[1-10]-axis Σ11 (113) symmetric tilt CSL boundary with copper solute atoms in body-centred cubic molybdenum, 1.01 solute atoms per nm² by r2SCAN meta-GGA (remark: this method missed its lab check) → energy change on moving the solute from its most stable bulk Mo site to the most stable segregation site (negative if bound) -1.09 eV